Task: estimate the r2SCAN+rVV10 result for a shorted capacitor of tetragonal (P4mm) PbTiO3 (001) between Cu(001) electrodes (16 cation planes thick, ending in TiO2 below and PbO above, fcc Cu strained to fit the film, abrupt single-domain model, polarized toward the top interface, reached by spontaneous reversal from the opposite polarity, planes counted from the interface that the polarization points away from) (remark: not checked against measurements; the electrode is strained by up to 8.7%).
Answer: average cation Bader charge in cation layer 13 2.30 e, average cation Bader charge in cation layer 14 1.43 e, average cation Bader charge in cation layer 15 2.30 e and average cation Bader charge in cation layer 16 1.04 e

Q: What does r2SCAN+rVV10 give for a tetragonal P4mm PbZr₀.₅Ti₀.₅O₃(001) ferroelectric capacitor with Rh(001) electrodes under short-circuit boundary conditions (17 cation planes thick, ending in (Zr,Ti)O2, ordered alloy, fcc Rh strained to fit the film, abrupt single-domain model, planes counted from the interface that the polarization points away from) (remark: not checked against measurements; the electrode is strained by up to 6.0%)?
A: The average cation Bader charge in cation layer 13 is 2.46 e, the average cation Bader charge in cation layer 14 is 1.40 e, the average cation Bader charge in cation layer 15 is 2.46 e, the average cation Bader charge in cation layer 16 is 1.38 e and the average cation Bader charge in cation layer 17 is 2.23 e.

Task: estimate the r2SCAN+rVV10 result for a tetragonal P4mm PbTiO₃(001) ferroelectric capacitor with Al(001) electrodes under short-circuit boundary conditions (16 cation planes, lower termination TiO₂, upper termination PbO, face-centered cubic Al epitaxially strained to the film, no intermixing, single domain, P away from the lower interface, planes counted from the lower interface, from which P points away) (remark: not checked against measurements).
Answer: average cation Bader charge in cation layer 13 2.28 e, average cation Bader charge in cation layer 14 1.42 e, average cation Bader charge in cation layer 15 2.28 e and average cation Bader charge in cation layer 16 0.85 e